DFT results

Calculations on the B_{N} defect in rhombohedral strontium subnitride [R-3m] (x_B = 25%) with PBE+D3 yield a DOS near EF (about ±0.4 eV) of 0.673 states/eV per atom. Calculations on Zn substituting for Li in LiBi [P4/mmm] (25% Zn) with r²SCAN yield a DOS near EF (about ±0.4 eV) of 0.348 states/eV per atom. Calculations on hexagonal ZrMoN2 [P-6] with vdW-DF-C09 (remark: doubtful) yield a DOS near EF (about ±0.4 eV) of 0.287 states/eV per atom. Calculations on NiRh2S4 [Fd-3m] with GGA-PBE (remark: doubtful: the average over energy may be far from the value at the Fermi level itself, and can even change the other way) yield a DOS near EF (about ±0.4 eV) of 0.629 states/eV per atom. Calculations on the neutral V_{P} defect in hexagonal tungsten phosphide [P-6m2] (calculated in a cell of 36 atoms) with GGA-PBEsol yield a DOS near EF (about ±0.4 eV) of 0.462 states/eV per atom. With GGA-PBEsol, we obtain for the As_{P} defect in cementite-type Pd3P (on 1 of 8 sublattice sites) a DOS near EF (about ±0.4 eV) of 0.380 states/eV per atom. With GGA-PBE, we obtain for tetragonal TiNbC2 [P4/mmm] (remark: doubtful) a DOS near EF (about ±0.4 eV) of 0.317 states/eV per atom. Calculations on pyrite-type platinum diantimonide(111) (3.7 Å thick film) with r²SCAN (remark: doubtful: the cells may differ in a second way, such as a distortion that only some of them made, so their differences needn't come from the stated change) yield a DOS near EF (about ±0.4 eV) of 0.295 states/eV per atom.